First-principles data

4H-SiC, Ti_Si-S_C associate, 4H polytype, charge +2, C3v symmetry, atom: the defect's S, with 3 Si and 1 Ti as neighbours / PBEsol at r2SCAN's lattice / highest single-atom vibrational wavenumber with all other atoms frozen: 389 1/cm